Formula & Space group & Case & Method & Substitution energy E_sub [eV] \\
\hline
NaCu2 & Fd-3m & La substituting for Na, 1 in 8 & r²SCAN & -0.75 \\